DFT results

crystal  symmetry  case  method  result
orthorhombic Zn3SeTe2  Imm2  -  PET-OMat-S (machine-learned potential)  shear modulus (Hill average) 22.19 GPa; Young's modulus (Hill average) 57.44 GPa; Poisson's ratio (Hill average) 0.294; longitudinal speed of sound in a polycrystal 3.777 km/s; transverse speed of sound in a polycrystal 2.039 km/s; elastic Debye temperature 224.5 K
monoclinic FePtPdNi  P2/m  -  PET-OMat-S (machine-learned potential)  shear modulus (Hill average) 97.89 GPa; Young's modulus (Hill average) 257.9 GPa; Poisson's ratio (Hill average) 0.317; longitudinal speed of sound in a polycrystal 5.272 km/s; transverse speed of sound in a polycrystal 2.729 km/s; elastic Debye temperature 385.4 K
LaYS3  P3m1  -  MACE-MPA-0+D3(BJ) (machine-learned potential)  shear modulus (Hill average) 17.58 GPa; Young's modulus (Hill average) 48.53 GPa; elastic constant C11 101.9 GPa; elastic constant C12 69.88 GPa; elastic constant C13 58.05 GPa; elastic constant C33 64.89 GPa
trigonal Zr3Si3N8  P31c  -  PET-OMAD-S (machine-learned potential)  shear modulus (Hill average) 37.60 GPa; Young's modulus (Hill average) 104.3 GPa; elastic constant C11 207.6 GPa; elastic constant C12 141.1 GPa; elastic constant C13 104.3 GPa; elastic constant C33 272.7 GPa
YScN2  P4/mmm  -  DFT (PBEsol)  shear modulus (Hill average) 141.2 GPa; Young's modulus (Hill average) 338.1 GPa; elastic constant C11 372.5 GPa; elastic constant C12 93.74 GPa; elastic constant C13 90.93 GPa; elastic constant C33 380.7 GPa
trigonal Ga3PAsSb  P3m1  on the lattice of In3PAsSb  PET-OMat-S (machine-learned potential)  shear modulus (Hill average) 23.74 GPa; Young's modulus (Hill average) 47.08 GPa; elastic constant C11 47.61 GPa; elastic constant C12 1.30 GPa; elastic constant C13 -2.38 GPa; elastic constant C33 50.64 GPa
anti-Ruddlesden-Popper Ca4P2O  -  -  DFT (r2SCAN)  shear modulus (Hill average) 48.31 GPa; Young's modulus (Hill average) 116.8 GPa; elastic constant C11 150.2 GPa; elastic constant C12 20.94 GPa; elastic constant C13 31.84 GPa
rhombohedral ordered Cd0.5Hg0.5Se  R3m  -  DFT (PBE)  shear modulus (Hill average) 14.08 GPa; Young's modulus (Hill average) 38.17 GPa; Poisson's ratio (Hill average) 0.356; longitudinal speed of sound in a polycrystal 3.127 km/s; transverse speed of sound in a polycrystal 1.479 km/s; elastic Debye temperature 158.8 K